1. Cu$_{2}$Ba$_{3}$Rb$_{2}$Sb$_{2}$S$_{10}$ (C2/m): r2SCAN+rVV10 main component V$_{zz}$ of the EFG tensor at Rb -2.63 ×10²¹ V/m², EFG asymmetry (Rb) 0.69, Rb quadrupolar coupling constant C$_{Q}$ (absolute value) 8.48 MHz, highest ν$_{NQR}$(Rb) 4.56 MHz, main component V$_{zz}$ of the EFG tensor at Cu -2.48 ×10²¹ V/m², EFG asymmetry (Cu) 0.83
2. PbNaClF$_{2}$ (Cmcm): DFT (r2SCAN) main component V$_{zz}$ of the EFG tensor at Cl -1.13 ×10²¹ V/m², EFG asymmetry (Cl) 0.09, Cl quadrupolar coupling constant C$_{Q}$ (absolute value) 2.23 MHz, highest ν$_{NQR}$(Cl) 1.12 MHz, main component V$_{zz}$ of the EFG tensor at F 3.78 ×10²¹ V/m², EFG asymmetry (F) 0.72
3. defect chalcopyrite Ga$_{2}$HgSe$_{4}$: r2SCAN+rVV10 main component V$_{zz}$ of the EFG tensor at Se -16.5 ×10²¹ V/m², EFG asymmetry (Se) 0.50
4. FrTaCl6 (C2/c): r2SCAN+rVV10 main component V$_{zz}$ of the EFG tensor at Fr -1.74 ×10²¹ V/m², EFG asymmetry (Fr) 0.84, main component V$_{zz}$ of the EFG tensor at Ta -1.40 ×10²¹ V/m², EFG asymmetry (Ta) 0.55, Ta quadrupolar coupling constant C$_{Q}$ (absolute value) 107 MHz, highest ν$_{NQR}$(Ta) 22.3 MHz